formula  symmetry  case  theory  remark  surface energy γ [J/m2]
rhombohedral ordered In0.5Ga0.5N(11-20) surface  R3m, #160  10.2 Å film  PBE  -  1.22
rutile germanium dioxide(001) surface  P42/mnm, #136  5.8 Å film  revTPSS  doubtful: it includes the strain energy of another functional's geometry  1.26
monoclinic ScAlO3 (scandium aluminate)  C2/m, #12  (001)-oriented surface, 19.2 Å film  PBE  -  0.91
monoclinic Ag2CuSn(010) surface  P21/m, #11  9.1 Å film  PET-OMAD-S (machine-learned potential)  -  0.85
orthorhombic TiNbSi2(010) surface  Cmmm, #65  9.0 Å film  PET-OMAD-S (machine-learned potential)  -  1.22
LaLuO3  Pnma  (100) surface, 9.0 Å film  PBE+D3(BJ)  doubtful: it includes the strain energy of another functional's geometry  1.35
cubic SrH2 (strontium hydride)  Fm-3m, #225  (111)-oriented surface, 16.9 Å film  WC  doubtful: it includes the strain energy of another functional's geometry  0.35
CaC2-II  C2/c  (010) surface, 8.2 Å film  PBEsol  -  0.92